At the r2SCAN+D3(BJ) level, As substituting for Se (site 2 of 3) in a sheet of PdSe6I2 (1 in 24) shows a net spin magnetic moment per cell of 1 Bohr magnetons and a largest local spin magnetic moment μ_spin of 0.407 Bohr magnetons.